First-principles data

Formula  Symmetry  System  Functional  Valence band maximum below the vacuum level [eV]
PbPa2O6  P-31m, no. 162  (0001)-oriented surface  r2SCAN  6.06
NaY2CuSe4  Cmcm, no. 63  (010)-oriented surface  r2SCAN  3.69
Ba6Sc2Al3IrO15  P-6m2, no. 187  (0001)-oriented surface  r2SCAN  2.81
silver antimonate (AgSbO3)  R-3c, no. 167  (11-26)-oriented surface  r2SCAN  5.42